Calculated properties

gas-phase reaction CH3N(CH3)CH2CH2NCH2 → CH3N(CH2)CH3 + CH2NCH2 / CCSD(T)//PBE0-D3(BJ) (remark: not checked against measurements) / enthalpy of reaction at 298 K 287.0 kJ/mol
c-BN, Cr on the B site, charge +1, 2 unpaired electrons, no free-carrier scattering, 1e20 defects/cm³ / PBEsol (partly with r2SCAN force constants) + T-matrix and Boltzmann transport (remark: the same calculation in r2SCAN missed its lab check on dopants that give free carriers; the defect's scattering is probably a little low; leaves out scattering by the defect's spin or reorientation; from a small supercell, whose images affect the defect strongly) / κL at 200 K 554 W/(m·K) / κL at 400 K 323 W/(m·K) / κL at 600 K 271 W/(m·K)
single Cs atom on freestanding pristine monolayer HfSe2 in the 1T phase, where it lands, in a periodic sheet of 48 atoms / r2SCAN+rVV10 (remark: the spin state depends on the k-mesh) / highest occupied level relative to vacuum on the atom side -3.68 eV / LUMO energy relative to the vacuum level on the atom's side -3.61 eV
adsorbed HCOOH on bare Rh(111), coverage 1.01 per nm², intact / rev-vdW-DF2 (remark: the same calculation in r2SCAN+rVV10 missed its lab check; at best metastable, as a reacted form is lower in r2SCAN+rVV10) / adsorbate binding energy Eb (more negative = stronger binding) -0.74 eV
bare β-Si3N4(0001), surface N atom (bonded to 3 Si; 1.7 Å below the surface's top heavy atom; N-Si 1.73 Å; one of 3 alike) / r2SCAN ΔSCF on r2SCAN+rVV10 geometries (remark: its lab check passed, but had no case like this; the surface is metastable, as it has a lower form) / N 1s binding energy (referenced to the vacuum level, calibrated to one measured line) 402.12 eV
TiO2 (rutile), (111) film clamped to the lattice of RhO2, space group C2/m, the ideal rutile cell's axes a ≤ b / LDA (remark: not checked against measurements; its symmetry isn't settled) / unit cell parameter a 4.493 Å / unit cell parameter b 4.493 Å / cell length c 2.952 Å / cell volume divided by the number of formula units 29.78 Å^3 / maximum deviation of the cell angles from 90° 1.6 °
reaction Hf(cyclo[CCHCHCHCH])* → Hf* + cyclo[CCHCHCHCH]* on Si-terminated HfSi(210) (axes b < c < a) / optB88-vdW//rev-vdW-DF2 (remark: the same calculation in rev-vdW-DF2 missed its lab check) / activation energy from the adsorbed reactant 2.61 eV
gaseous CoF4⁺, septet, cation of: cobalt tetrafluoride / ωB97M-V//ωB97X-D3(BJ) (remark: a ground state's spin is unsure) / electronic energy of the singlet relative to the septet 0.17 eV
gaseous As(CF3)2, name: bis(trifluoromethyl)arsenic / binary-encounter-Bethe (BEB) theory on Hartree-Fock orbitals with an ωB97M-V threshold (remark: not checked against measurements) / total electron-impact ionization cross section Q_ion(100 eV) 11.0 Å² / total electron-impact ionization cross section Q_ion(200 eV) 10.0 Å² / total electron-impact ionization cross section Q_ion(500 eV) 6.63 Å² / total electron-impact ionization cross section Q_ion(1000 eV) 4.22 Å²
the reaction SiHBr* → SiH* + Br* on Si-terminated C54-TiSi2(111) / rev-vdW-DF2 (remark: not checked against measurements) / reaction energy for separately adsorbed reactants and products 0.02 eV
the gas-phase reaction WF6 + cyclo[OSiH2OSiH2OSiH2OSiH2] → W(OSiH2OSiH2OSiH2OSiH2F)F5, second reactant: a molecular model of a siloxane ring of four Si; surface modeled: silica / ωB97X-D3(BJ) / Hirshfeld (stockholder) charge of tungsten in the product 0.97 e / Hirshfeld partial charge on Si at the reaction center of the product 0.49 e
4H-SiC [P63mc], B on C's site next to N on C's site, 4H polytype, charge +1, spin 1/2, on the hexagonal site of C and the quasi-cubic site of C, about C1 symmetry, nucleus: C with 4 Si at 1.88 to 1.93 Å, 3.06 Å from the atom with the most spin / HSE / isotropic ¹³C hyperfine coupling constant 16.4 MHz / b(¹³C) (where A∥ = a + 2b) 10.8 MHz / Voronoi atomic spin population ρ 0.098 electrons / s-projected spin magnetization within the atom's PAW sphere 0.004 electrons / p-projected spin magnetization within the atom's PAW sphere 0.059 electrons
Mo-on-Mo(110) thermal ALD (precursor: Mo(N(CH3)2)4, reactant: CH3OH), doses: 10 Pa for 2 s then 100 Pa for 10 s, with 5 s purges / a mean-field microkinetic model on r2SCAN+rVV10//rev-vdW-DF2 (worse than guessing on published processes) (remark: this model missed its lab check; the model has no sink for the precursor's carbon, so any that stays limits growth; saturation is unsure, as dense layers rebuild the surface; no growth of Mo, with solid C favoured; that may be false, as this functional puts deposition too far uphill) / net areal density of Mo atoms added per cycle at 300 °C 0.00 atoms/nm² / net areal density of Mo atoms added per cycle at 400 °C 0.00 atoms/nm²
CoSi [#198], F interstitial, most stable site, F next to 2 Si and 2 Co, F taken from F2 gas / r2SCAN+rVV10 on rescaled r2SCAN geometries (remark: not checked against measurements) / solution energy without ZPE correction 2.83 eV / ZPE-corrected solution energy (ZPE from r2SCAN) 2.87 eV
gas-phase DI channel e⁻ + FeCl2(CO)3 → 2e⁻ + FeCl(CO)3⁺ + Cl / r2SCAN-D4//ωB97X-D3(BJ) (remark: not checked against measurements; a ground state's spin is unsure) / thermochemical threshold Eth(0 K) 10.50 eV
gaseous TiCl2(OPh), name: dichloro(phenoxo)titanium / ωB97M-V//ωB97X-D3(BJ) (remark: not checked against measurements; a ground state's spin is unsure) / adiabatic ionization energy 8.29 eV
F interstitial in amorphous In-Ga-Zn-O (In:Ga:Zn = 2:1:1), at a site where it rests at charge -1 as a fluoride ion, with F bonded to In at 2.14 Å, In at 2.22 Å, Fermi level at the conduction band minimum, against ½F2 / HSE06 (relaxed in HSE06) (remark: a learned potential made the glass; not checked against measurements; one site in one model) / defect formation energy E^f[X^q] for q = -1 -3.26 eV
D513 Ni2Al3(11-20) with 8.1 O atoms per nm², deposited at random and annealed, mean of 2 samples, 135 Å² surface cell / r2SCAN + Boltzmann transport (remark: this method missed its lab check on pure metals) / complement of the specularity parameter, 1 - p (0 for specular scattering) 0.816 / Δρ·d per surface, thick-film limit, averaged over current directions 24.83 μΩ cm nm / excess resistivity × film thickness per surface, thick-film limit, for current flow along [0001] 29.73 μΩ cm nm / excess resistivity × film thickness per surface, thick-film limit, for current flow along [1-100] 19.92 μΩ cm nm
SiO2 on the {0001} faces of 4H-SiC, C atom (bonded to 4 Si at 1.85 to 1.88 Å; 4.0 Å into the 4H-SiC from the interface at the Si face (0001) of 4H-SiC) in a stack / PBEsol ΔSCF on HSE06 geometries (remark: atoms' shifts narrowly missed their lab check; one small model of the interface) / C 1s BE shift (reference: mean peak position inside the 4H-SiC) -0.28 eV / initial-state C 1s core-level BE shift with the mean line inside the 4H-SiC taken as zero -0.35 eV / C 1s final-state shift vs. the mean BE inside the 4H-SiC 0.07 eV
the gas-phase dissociative ionization e⁻ + WHCl → WH + Cl⁺ + 2 e⁻ / B2GP-PLYP-D3(BJ)//ωB97X-D3(BJ) (remark: not checked against measurements) / thermochemical threshold Eth(0 K) 17.32 eV
amorphous In-Ga-Zn-O (In:Ga:Zn = 3:1:1), O atom (neighbours Zn at 1.99 Å (which has 4 O), Zn at 2.08 Å (5 O), In at 2.17 Å (5 O), Zn at 2.22 Å (4 O); H at 1.99 Å; 1.99 Å from the defect) with the most spin in its sphere at interstitial H (charge 0; as H on metal; nearest metals In at 1.9 Å, Ga at 2.0 Å, Zn at 2.4 Å, In at 3.5 Å and Zn at 3.6 Å) / LAK on r2SCAN geometries (remark: a learned potential made the glass; the structure isn't a minimum in HSE06; this form is never the stable one in HSE06) / oxygen-17 isotropic hyperfine coupling (HFC) -77.0 MHz / smallest-magnitude principal value of the ¹⁷O hyperfine tensor -18.0 MHz / ¹⁷O hyperfine tensor eigenvalue of second-largest magnitude -19.0 MHz / ¹⁷O hyperfine principal value (largest in magnitude) -193 MHz
amorphous PdSi, melt-quenched, atoms at rest / LDA + Kubo-Greenwood on PBEsol geometries (remark: the same calculation in r2SCAN missed its lab check on glasses; a learned potential made the glass) / resistivity at 0 K 153 μΩ-cm
clean Ir(111), surface Ir atom (bonded to 9 Ir, and to N of the adsorbate; 0.2 Å above the adsorbate-free surface's top heavy atom) beside intact adsorbed N2, coverage 0.98 per nm² / r2SCAN ΔSCF on r2SCAN+rVV10 geometries / Ir 4f7/2 binding energy (referenced to the Fermi level, calibrated to one measured line) 60.94 eV / Ir 4f7/2 binding energy shift relative to the substrate peak 0.13 eV / initial-state contribution to the substrate-referenced iridium 4f7/2 binding-energy shift -0.05 eV / final-state contribution to the Ir 4f7/2 core-level shift relative to the substrate peak 0.18 eV
gas-phase dissociative ionization e⁻ + Cu(NMe2)2 → Cu(NMe2) + NMe2⁺ + 2 e⁻ / B2GP-PLYP-D3(BJ)//ωB97X-D3(BJ) (remark: not checked against measurements; a ground state's spin is unsure; the ion is taken intact, though it has a lower isomer) / thermochemical threshold Eth(0 K) 10.68 eV
Na adatom on a free-standing 1T-PtS2 monolayer containing a single top-layer S vacancy / r2SCAN+rVV10 (remark: not checked against measurements) / penetration barrier from above, relative to the landing site 3.39 eV / Eb(bottom→top) through the sheet, referenced to the landing site 3.29 eV
gaseous MoCl5(AsH3)⁻, triplet, anion of: (arsine)pentachloromolybdenum / PBE0-D3(BJ)//ωB97X-D3(BJ) (remark: the singlet is spin-contaminated, so the true gap is probably about twice this) / singlet–triplet electronic energy gap (ES − ET) 0.35 eV
disordered RuO2/Ru(0001) with 3.8 OH nm⁻², a stand-in for ruthenium's native oxide, reaction O-H* + Ru(EtCp)2 → O-Ru(EtCp)* + EtCpH (Ru(EtCp)2 = bis(ethylcyclopentadienyl)ruthenium) at a full inhibitor layer of (dimethylamino)trimethylsilane (bound by SiMe3(NMe2) + H* → SiC3H9* + C2H7N; 2.5 per nm²), less one molecule per cell,, 1.57 nm² cell / rev-vdW-DF2//r2SCAN+rVV10 (remark: not checked against measurements; its electronic state is in doubt; one patch of a glass that a learned potential made) / adsorbed-product state energy with respect to the isolated reactants 1.16 eV
AlCl adsorbed on the α-cristobalite SiO2 (101) surface (4.9 single silanols nm⁻²), coverage 0.61 per nm², intact / rev-vdW-DF2//r2SCAN+rVV10 (remark: the same calculation in r2SCAN+rVV10 missed its lab check; at best metastable, as a reacted form is lower in r2SCAN+rVV10) / adsorbate binding energy Eb (more negative = stronger binding) -0.61 eV
[CoBr(H2O)5]⁺ in aqueous solution, octahedral, quartet / B3LYP-D4/C-PCM with no outer waters / d(O–H) of the most positively charged hydrogen 0.971 Å / zero point energy EZP 324.0 kJ/mol / coordination number of the Co center 6
Si(100)-(2×1):Cl (one Cl on each dimer atom) with 1.7 Cl per nm² replaced by F, removal of one surface atom as SiF(g), 1.18 nm² cell / RPBE//r2SCAN+rVV10 (remark: not checked against measurements; an upper bound) / E_removal (easiest site found, any ligands from the surface) 5.15 eV
vacuum-separated HfO2 (001) slab containing 6 cation planes and constructed from the non-centrosymmetric orthorhombic structure (space group Pca2_1), polar axis c, 1×2 cell, with 2 × (OH⁻ added on the positive face and H⁺ added on the negative face), doped with 1 Ce for Hf per 52 Å² cell, dopants in the outermost cation layer at the polarization's negative face / r2SCAN on r2SCAN+rVV10 geometries (remark: not checked against measurements; sensitive to the arrangement of H) / vacuum-level step change ΔΔE_vac (doped minus undoped, positive minus negative side of the polarisation) -0.54 eV
CH2-bridged OSG (SiCOH) with CH2 at 25% of the bridging sites (modeled as Si32C16O48H32), reaction Si-O + NH3 → Si-NH2 + H-O of one molecule with one Si-O bond, at one 1.62 Å bond picked for a low product, with the attacked Si bonded to 4 O, and the leaving O to 2 Si at an angle of 131° to the bond / r2SCAN on r2SCAN+rVV10 geometries (remark: the same calculation in r2SCAN+rVV10 missed its lab check on reaction energies; the glass is a bond-switching model) / ΔrE relative to the infinitely separated molecule and glass, negative if exoergic 0.35 eV